Computed values

Sc3C2F [P-3m1], P-3m1 order with 33% unlike pairs by DFT-PBEsol -> volume per atom 12.9 Å^3/atom
HfMoV2O8 [P2] by DFT-PBEsol -> volume per atom 11.9 Å^3/atom
zinc bismuth titanium oxide ZnBi2TiO6 [Amm2] by WC (remark: doubtful: it includes the strain energy of another functional's geometry) -> ΔEf -1.79 eV per atom
scandium indium gallium nitride ScInGaN3 [C2/m] by DFT-PBE -> bulk modulus 183 GPa